formula, space group, case, functional, remark, result
SiOC(CH3)(CHC(CH3)(O))* → acac* + Si* on the Rh(211) surface, -, acac: acetylacetonate, r2SCAN+rVV10//rev-vdW-DF2, not checked against measurements; the slab's lower magnetic state isn't used, "surface reaction energy ΔE, each adsorbate in its own cell 0.37 eV"
reduced-density amorphous InGaZnO4 (ρ = 4.75 g cm⁻³), -, "In atom (bonded to 5 O at 2.09 to 2.24 Å), pristine, quenched model 2", HSE06 on r2SCAN geometries, "such values missed their lab check, which had only other elements; a learned potential made the glass", QCC C_Q for In-115 75 MHz
rutile-type TiO2, -, "(101) film at -0.5% biaxial strain, space group P21/c, the ideal rutile cell's axes", r2SCAN+rVV10, this method missed its lab check; r2SCAN+rVV10 missed a lab check of how strain shifts anatase's soft mode; undoped rutile TiO2 comes out much too soft, soft phonon frequency for polarization along a 112 1/cm; b-axis soft-mode frequency 123 1/cm; soft TO mode frequency for E ∥ c 112 1/cm; fractional soft-mode contribution to ε_ion along a 0.49; fractional soft-mode contribution to ε_ion along b 0.96; relative weight of the soft mode in the phonon part of the permittivity (E ∥ c) 0.63
Cl-passivated Si(001)-(2×1), -, "reaction PH3(g) + Cl* → PH2* + HCl(g) (exchange with a surface group; the two bonds swap partners) at a surface Si atom, surface supercell of 2.36 nm²", HSE06-D3(BJ)//r2SCAN+rVV10, not checked against measurements, energy barrier measured from the adsorbed state 0.88 eV; apparent activation energy (TS relative to the separated reactants) 0.71 eV; backward barrier from an intermediate 0.12 eV
alpha-GeSe, Pnma, B on Ge's site, r2SCAN+rVV10, -, "shortest B–Se bond length, q = +1 1.95 angstrom; boron displacement from the lattice site in the +1 charge state 1.11 angstrom; shortest B–Se bond length, q = -1 2.02 angstrom; boron displacement from the lattice site in the -1 charge state 1.66 angstrom"
"amorphous Si3N4 (NH2: 4.3 nm⁻², NH: 4.3 nm⁻²)", -, "F atom (bonded to Si of the surface; accepting an H bond from F) of reacted NF3 (split into N2 (with N from the slab, with no bond to the surface), 2 × F (on Si) and HF (with H from the slab, with no bond to the surface)), coverage = 0.86/nm2", HSE06 ΔSCF on r2SCAN+rVV10 geometries, "its lab check passed, but had no case like this; one small patch, and a learned potential made the glass; the surface is metastable, as it has a lower form; other products may be lower", "F 1s BE (vs. E_vac of the adsorbate-free surface, one-point calibration to experiment) 688.98 eV"
F_O in amorphous In-Ga-Zn-O (In:Ga:Zn = 1:3:6), -, "O site with original O–Zn bond lengths of 1.97, 1.97, 1.98 and 2.07 Å, E_F at the CBM, referenced to ½F2 and ½O2", HSE06 hybrid DFT, a learned potential made the glass; not checked against measurements; one site in one model, formation energy in charge state +1 -0.56 eV
perovskite SrTiO3 with 1 Y for Ti and 1 Ta for Ti in 8 formula units, -, "lowest arrangement found, stress-free, space group P1, pseudocubic axes a ≤ b ≤ c", DFT (PBEsol), "the same calculation in r2SCAN+rVV10 missed its lab check; the cell is polar, so this may be a frozen ferroelectric's response; omits the quantum motion that keeps real SrTiO3 non-polar", soft phonon frequency for polarization along a 192 1/cm; b-axis soft-mode frequency 206 1/cm; soft TO mode frequency for E ∥ c 146 1/cm; fractional soft-mode contribution to ε_ion along a 0.15; fractional soft-mode contribution to ε_ion along b 0.11; relative weight of the soft mode in the phonon part of the permittivity (E ∥ c) 0.12
electron-attachment-induced fragmentation of vapor-phase SiH3(NH2) into SiH2(NH2)⁻ and neutral H, -, -, CCSD(T)//ωB97X-D3(BJ), not checked against measurements, thermochemical threshold E_th(0 K) 2.87 eV
Ni5Ga3, Cmmm, "(010) top surface, current in that plane and perpendicular to [001], single crystal with fully diffuse surfaces, with the a axis shorter than b", r2SCAN + a Boltzmann size-effect model, not checked against measurements; its bulk resistivity comes from a calculation that missed its lab check, "line resistivity at 295 K (5 nm CD, aspect ratio 1) 36.1 μΩ·cm; line resistivity at 295 K (10 nm CD, aspect ratio 1) 23.7 μΩ·cm; line resistivity at 295 K (20 nm CD, aspect ratio 1) 17.3 μΩ·cm"
"dried amorphous SiO2, with strained, exposed Si and 1.4 free OH per nm²", -, "reaction SnCl4 → SnCl3* + Cl*, 1.45 nm² cell, gas at 10 Pa", transition-state theory on HSE06-D3(BJ)//r2SCAN+rVV10, r2SCAN+rVV10 missed its lab check on sticking probabilities; an unconfirmed saddle; one patch of a glass that a learned potential made; the slab has a lower form; with estimated vibrations, "log10 of the surface reaction rate constant relative to the adsorbed state, k in s⁻¹, T = 250 °C 7.0"
an extra Na atom in amorphous ZnSnO3, -, "charge +1, Fermi level at mid-gap, mean over cells' lowest sites", r2SCAN meta-GGA, not checked against measurements; a learned potential made the glass, solution energy relative to bulk Na -2.84 eV; solution energy relative to an isolated Na atom -3.92 eV
Si3N4 on (001) silicon, -, Si atom (bonded to 4 N at 1.66 to 1.78 Å; 3.4 Å into the amorphous Si3N4 from the interface) in a stack, HSE06 ΔSCF, atoms' shifts narrowly missed their lab check; one small model of the interface; the frozen core made Si's shifts 12% too large in test molecules; includes this model's interface dipole, Si 2p XPS peak shift towards higher binding energy from the average position inside the elemental silicon 2.11 eV
Ge(100)-(2×1):H with one H per dimer atom, -, "etch step (*Ge)GeF3 + HCl(g) → *GeH + GeClF3(g) (HCl breaking the last Ge-Ge back bond; once the site has reacted with 2 HF), in-plane cell area of 1.28 nm²", r2SCAN+rVV10, may include the relief of strain in an etched pit; other bonds change too, ΔE_ZPE (separated reactants → separated products) 0.01 eV
gas-phase negative ion formation via e⁻ + WCl2Br → WClBr + Cl⁻, -, -, r2SCAN-D4//ωB97X-D3(BJ), not checked against measurements; a ground state's spin is unsure, thermochemical threshold E_th(0 K) 0.94 eV
LiSr2Ge3, Fmmm, "r2SCAN structure, axes a < b < c", DFT (PBEsol), -, "specific Sharvin conductance, (001) plane 0.0874 ×10¹⁵ S/m²; specific Sharvin conductance, (100) plane 0.156 ×10¹⁵ S/m²; specific Sharvin conductance, (010) plane 0.0752 ×10¹⁵ S/m²; specific Sharvin conductance, (110) plane 0.124 ×10¹⁵ S/m²; specific Sharvin conductance, (101) plane 0.140 ×10¹⁵ S/m²; specific Sharvin conductance, (011) plane 0.0860 ×10¹⁵ S/m²"
gaseous YCl2(SH), -, -, PBE0-D3(BJ), -, "dipole moment 0.54 D; ε_HOMO -7.82 eV; calculated HOMO/LUMO gap, ΔE_H-L 5.15 eV; zero-point vibrational energy 27.5 kJ mol⁻¹; S°(298 K) 367 J/(mol K); strongest IR band position (harmonic) 379 1/cm"
first activated complex in the rupture of the Si-O bond of the SiO2 model cluster Si(OSiH3)2(OH)-OH by the F⁻ anion in aqueous medium, -, "3 further explicit waters, etchant at 1 mol/L, associative path; at this point: Si-F forms", ωB97M-V/SMD//B3LYP-D4, -, "WBI of the Si–O bond to the leaving group 0.74; IAO atomic charge at the Si centre 1.89 e; IAO charge on the leaving O -0.92 e; WBI(Si–F, forming) 0.24"
Mo(PF3)5* on Si-terminated t-MoSi2(112), -, -, rev-vdW-DF2, -, q_ads (Bader) -0.48 e; work function change upon adsorption at one adsorbate per 1.65 nm² 0.88 eV; harmonic ν_max of the adsorbate 873 1/cm
(10-10) face of AlN whose topmost Al atoms each carry one NH2 and whose topmost N atoms each carry one H, -, "band of the antisymmetric N-H stretch of weakly hydrogen-bonded NH2 bonded to Al (4 modes per cell) at the reacting site before the step N-H* + Hf(NMe2)4 → N-Hf(NMe2)3* + HNMe2, simulation cell of 0.9 nm²", DFT (PBEsol), -, harmonic band position averaged over modes with intensities as weights 3467 1/cm
S-segregated Rh(111)/TiN(001) coincidence interface, -, "A = 1.00 nm² per solute, coincidence lattice of 16:11 surface meshes, azimuthal rotation 4.3°, TiN strained by 2.4% and -0.8%", DFT (PBEsol), "not checked against measurements; an idealized interface, with no sites tried inside the TiN", "E_seg,min (from a bulk Rh substitutional site, negative if bound) -1.37 eV"
electron-attachment-induced fragmentation of vapor-phase NbO2F into NbO2⁻ and neutral F, -, -, ωB97M-V//ωB97X-D3(BJ), not checked against measurements; spin-contaminated, thermochemical threshold E_th(0 K) 4.40 eV
[Hf(NH3)(OH)2(H2O)5]²⁺ in aqueous solution, -, "snub disphenoid, spin singlet", B3LYP-D4/C-PCM with 12 explicit outer waters, -, average Hf–N(NH₃) bond distance 2.373 angstrom; mean hafnium–oxygen distance for coordinated OH⁻ 2.072 angstrom; Hf–water bond distance (avg.) 2.304 angstrom; number of H-bonds donated to outer-shell waters 11; H-bond count with outer waters (solute as acceptor) 3
the gas-phase reaction MoO2Br2 + SiF(OSiH3)3 → MoO(OSi(OSiH3)3)Br2F, -, second reactant: a molecular model of a fluoride; surface modeled: silica, PW6B95-D3(BJ)//ωB97X-D3(BJ), "not checked against measurements; part of the path wasn't followed, so the barrier may be higher", 298 K activation enthalpy for the singlet channel measured from the separated-reactant asymptote 73.1 kJ mol⁻¹
"gaseous N,N-dimethylpropylamine (NMe2Pr)", -, "C atom (bonded to 3 H and N; one of 2 alike), isolated molecule", PBEsol ΔSCF on r2SCAN+rVV10 geometries, -, "C 1s binding energy (referenced to the vacuum level, calibrated to one measured line) 291.14 eV; C 1s binding energy shift relative to C bonded to 4 H in gas-phase CH4 0.30 eV"
CH3CHFCH2 + H⁺ + 2e⁻ channel in the electron ionization of gas-phase CH3CHFCH3, -, parent molecule: 2-fluoropropane, r2SCAN-D4//ωB97X-D3(BJ), -, thermochemical threshold E_th(0 K) 17.75 eV
"C2H2 adsorbed on Ru(0001), with a quarter layer of O in hcp hollows (2×2)", -, "coverage 0.99 per nm², intact", vdW-DF2, not checked against measurements, "adsorption energy, negative when adsorption is favourable -1.44 eV"
gas-phase dissociative ionization e⁻ + Ga(acac)2 → Ga(acac)⁺ + acac + 2 e⁻, -, acac: acetylacetonato, ωB97M-V//ωB97X-D3(BJ), not checked against measurements, thermochemical threshold E_th(0 K) 9.78 eV
electron-attachment-induced fragmentation of vapor-phase NiHF into NiF⁻ and neutral H, -, -, CCSD(T)//ωB97X-D3(BJ), not checked against measurements; a ground state's spin is unsure; an electronic state is unsure, thermochemical threshold E_th(0 K) 1.38 eV
hydroxylated MgO(111) (13.1 bridging OH/nm²), -, "Cl atom (bonded to Al; accepting an H bond from O; one of 3 alike) of intact adsorbed AlCl3, coverage = 1.09/nm2", PBEsol ΔSCF on r2SCAN+rVV10 geometries, "its lab check passed, but had no case like this", "Cl 2p3/2 BE (vs. E_vac of the adsorbate-free surface, one-point calibration to experiment) 200.63 eV"
decomposition of chemisorbed or physisorbed AlFI2 to surface-bound AlFI and I on Al/Ni-terminated NiAl(110), -, -, RPBE//rev-vdW-DF2, this method puts whole depositions too far uphill; a bond is so stretched that an adsorbate may be little more than its pieces, "surface reaction energy ΔE, each adsorbate in its own cell -0.14 eV"
Mo(110)-(2×1) with 0.5 ML of O in threefold hollow sites, -, "Si atom (in Cl4Si2; bonded to 2 Cl and Si, and to O of the surface; one of 2 alike) of reacted Si2Cl6 (split into Cl4Si2 (on O) and 2 × Cl (on Mo)), coverage = 0.89/nm2", PBEsol ΔSCF on r2SCAN+rVV10 geometries, "its lab check passed, but had no case like this; other products may be lower", BE(Si 2p3/2) relative to the Fermi edge with single-line experimental calibration 102.42 eV